DFT results

When Pb3CuSiSe4Br3 (P63) is calculated with DFT-r2SCAN, the calculated band gap is 2.0 eV. When LiBaGa2AlN4 (I4/m, No. 87) is calculated with TASK, the calculated band gap is 3.3 eV.